* La4Y3ScO12 (space group P-1): HSE06 hybrid DFT (remark: doubtful: it includes the strain energy of another functional's geometry) LaScO3–LaYO3 mixing energy (Pnma endmembers as reference) 10.16 meV atom⁻¹